Simulation summary

crystal; space group; theory; result; experiment
monoclinic LiS2Sb; Cm, no. 8; rev-vdW-DF2; "calculated density 3.81 g cm⁻³; energy relative to the most stable decomposition products 15 meV atom⁻¹; density of states at the Fermi energy 0.00 per eV per atom"; -
monoclinic As2Se3; P21/c; r²SCAN+rVV10; "calculated density 4.91 g cm⁻³; energy relative to the most stable decomposition products -34 meV atom⁻¹; cohesive energy per atom 2.98 eV/atom"; "density 4.85 g/cm³ (monoclinic, single crystal, 293 K); As2Se3 (phase not stated): cohesive energy 2.93 eV per atom (heats of formation)"
orthorhombic Cl4H2Zn3; Fdd2, no. 43; r2SCAN; "calculated density 2.54 g cm⁻³; cohesive energy per atom 2.48 eV/atom"; -
orthorhombic CoCrO4; Cmcm, no. 63; r²SCAN+U; "calculated density 4.07 g cm⁻³; energy relative to the most stable decomposition products -40 meV atom⁻¹"; CoCrO4 (phase not stated): density 4 g/cm³ (298 K)